Simulation summary

HSE predicts that F_i in an m-HfO2(010) stack with TiN(001) electrodes on both sides (2.3 Å into the electrode, measured from interface 1, 9.4×10¹³/cm²) (remark: one site in one model; the defect moves or rebonds away from this site) has a Bader charge of the F atom of -0.88 e.